| crystal | method | remark | exchange barrier for interlayer transport down the step, measured from the upper-edge site [eV] | ΔEES for the exchange mechanism, ETS(descent) − ETS(terrace) [eV] |
|---|---|---|---|---|
| single Sn adatom at a type-A step edge (square microfacet) of Ru(0001) | r2SCAN+rVV10 | this method missed its lab check on barriers; the program warned about an electronic state; the slab's magnetism may be an artefact | 0.739 | 0.850 |
| a single Au adatom at an A step (with a square microfacet) of Zn(0001) | r2SCAN+rVV10 | this method missed its lab check on barriers; probably depends on the cell's size | 0.019 | -0.183 |